Task: estimate the HSE06, of the electrons alone, at long wavelengths result for La2O9Si3 [No. 176].
Answer: Δn 0.021 and optical index n 1.673

Task: estimate the HSE06, on the structure from r2SCAN, of the electrons alone, at long wavelengths result for Dy3CrO6 (dysprosium chromium oxide) [No. 148].
Answer: Δn 0.034 and optical index n 1.966

Task: estimate the HSE06, of the electrons alone, at long wavelengths result for HfLaO6Sb [No. 149].
Answer: Δn 0.112 and optical index n 1.898

Q: What does HSE06, on the structure from r2SCAN+U, of the electrons alone, at long wavelengths give for La2NiO4 (lanthanum nickel oxide) [No. 64]?
A: The Δn is 0.093 and the optical index n is 2.146.

Q: What does HSE06, of the electrons alone, at long wavelengths give for BiVO4 [Pbcn]?
A: The Δn is 0.079 and the optical index n is 2.240.
In the lab, it shows a refractive index of 2.51 (pucherite, orthorhombic, at 671 nm, greatest principal value, lithium line).

Task: estimate the r2SCAN, of the electrons alone, at long wavelengths result for PbMgO3 (lead magnesium oxide) [No. 148].
Answer: Δn 0.140 and optical index n 2.189

Q: What does r2SCAN, of the electrons alone, at long wavelengths give for ordered In0.5GaAl0.5O3 [No. 11]?
A: The Δn is 0.040 and the optical index n is 1.906.

Task: estimate the HSE06, on the structure from r2SCAN, of the electrons alone, at long wavelengths result for Dy3CoO6 (dysprosium cobalt oxide) [No. 36].
Answer: Δn 0.116 and optical index n 2.037

Task: estimate the r2SCAN, of the electrons alone, at long wavelengths result for inverse spinel magnesium indium oxide [No. 74].
Answer: Δn 0.031 and optical index n 1.997

Q: What does HSE06, of the electrons alone, at long wavelengths give for TlHPO3 [P21/c]?
A: The Δn is 0.028 and the optical index n is 1.706.

Task: estimate the HSE06, of the electrons alone, at long wavelengths result for Sc6WO12 (scandium tungsten oxide) [No. 148].
Answer: Δn 0.044 and optical index n 2.098

Q: What does HSE06, of the electrons alone, at long wavelengths give for Ag2Te4O11 [P-1]?
A: The Δn is 0.155 and the optical index n is 2.160.

Task: estimate the r2SCAN, of the electrons alone, at long wavelengths result for Ga2O7Si2 [No. 14].
Answer: Δn 0.033 and optical index n 1.741

Task: estimate the HSE06, of the electrons alone, at long wavelengths result for columbite-type magnesium niobate.
Answer: Δn 0.168 and optical index n 2.064

Q: What does HSE06, of the electrons alone, at long wavelengths give for Cd(IO3)F [P212121]?
A: The Δn is 0.057 and the optical index n is 1.827.

Task: estimate the r2SCAN, of the electrons alone, at long wavelengths result for Mg4Nb2O9 (magnesium niobium oxide) [No. 165].
Answer: Δn 0.019 and optical index n 1.949

Task: estimate the HSE06, of the electrons alone, at long wavelengths result for Hf3O8Si [No. 121].
Answer: Δn 0.051 and optical index n 2.033

Task: estimate the r2SCAN, of the electrons alone, at long wavelengths result for O6Si2Zr [No. 15].
Answer: Δn 0.058 and optical index n 1.729

Task: estimate the HSE06, of the electrons alone, at long wavelengths result for scandium oxyorthosilicate [No. 15].
Answer: Δn 0.035 and optical index n 1.811
As measured, Sc2SiO5 (monoclinic C2/c) has a refractive index of 1.82 (single crystal, least principal value).

Q: What does r2SCAN, of the electrons alone, at long wavelengths give for ordered Ta0.5Nb0.5ON [No. 12]?
A: The Δn is 0.264 and the optical index n is 2.696.

Q: What does HSE06, of the electrons alone, at long wavelengths give for ordered LaGa0.125Al0.875O3 [No. 221]?
A: The Δn is 0.000 and the optical index n is 2.061.

Task: estimate the r2SCAN, of the electrons alone, at long wavelengths result for ordered Hf0.5Ti0.5O2 [No. 18].
Answer: Δn 0.125 and optical index n 2.350
As measured, Hf0.5Ti0.5O2 (orthorhombic, Pbcn) has a refractive index of 2.08 (film, at 550 nm, as deposited, XPS Hf:Ti 0.48:0.52).

Q: What does r2SCAN, of the electrons alone, at long wavelengths give for Ruddlesden-Popper Ca3O7Ti2?
A: The Δn is 0.043 and the optical index n is 2.209.
As measured, it has a refractive index of 2.22 (at 589 nm, greatest principal value, annealed at 1200 C).

Q: What does r2SCAN, of the electrons alone, at long wavelengths give for Ag2Ti4O9 (silver titanium oxide) [No. 12]?
A: The Δn is 0.034 and the optical index n is 2.316.